At the r²SCAN level, Bi on Si's site in β-Si3N4 (space group P63/m) (charge +1, atom: N with 2 Si at 1.72 Å and 1 Bi at 2.02 Å, 2.0 Å from the defect) shows a Bader charge of N (ground state) of -1.90 e and a change in the Bader charge of N (from the perfect crystal) of 0.41 e.
At the r²SCAN level, S on Si's site in 4H-SiC (space group P63mc) (on the quasi-cubic site of Si, net spin 1 μB at charge +1 and 0 μB at charge 0) (remark: the same atoms are lower as another defect; such values missed their lab check) shows an emission width at 0 K (hole capture at charge 0) of 0.40 eV.